{"compound": "ordered Zr0.75Ti0.25Ni2", "space_group": "Immm, #71", "method": "DFT (PBEsol)", "remark": "doubtful: the cell and its end members may not have kept one structure", "mixing energy relative to TiNi2 and ZrNi2 in the I4/mmm structure [meV per atom]": 10.77}